Computed values

Compound & Symmetry & Theory & Result \\
\hline
Br₉KMn₃Rb₂ & No. 166 & HSE06 & sizes of the largest moments within atomic spheres (Mn) 4.53 μB \\
Cu₂InMgS₄ & No. 121 & HSE06 & sizes of the largest moments within atomic spheres (Cu) 0.24 μB \\
MgMoO₁₂P₃Ti & No. 161 & HSE06 & sizes of the largest moments within atomic spheres (Mo) 1.64 μB \\
Ba6Y2Fe4O15 & P2/c & HSE06 & sizes of the largest moments within atomic spheres (Fe) 3.78 μB; sizes of the largest moments within atomic spheres (O) 0.20 μB \\
Br₄NaV & No. 2 & HSE06 & sizes of the largest moments within atomic spheres (V) 1.86 μB \\
F₆FeLa & No. 225 & HSE06 & sizes of the largest moments within atomic spheres (Fe) 4.15 μB \\
AsCoO₆Sr & No. 149 & HSE06 & sizes of the largest moments within atomic spheres (Co) 1.65 μB \\
AlFeO₃ & No. 148 & HSE06 & sizes of the largest moments within atomic spheres (Fe) 3.99 μB; sizes of the largest moments within atomic spheres (O) 0.19 μB \\
CrO₆SnSr₂ & No. 12 & HSE06 & sizes of the largest moments within atomic spheres (Cr) 1.69 μB \\
RaMn2Cm2O7 & I4/mmm & HSE06 & sizes of the largest moments within atomic spheres (Cm) 6.32 μB; sizes of the largest moments within atomic spheres (Mn) 3.52 μB \\
CoCuF₆Ni & No. 15 & HSE06 & sizes of the largest moments within atomic spheres (Co) 2.62 μB; sizes of the largest moments within atomic spheres (Ni) 1.75 μB; sizes of the largest moments within atomic spheres (Cu) 0.83 μB \\
Cl₂F₂KV & No. 65 & HSE06 & sizes of the largest moments within atomic spheres (V) 1.54 μB \\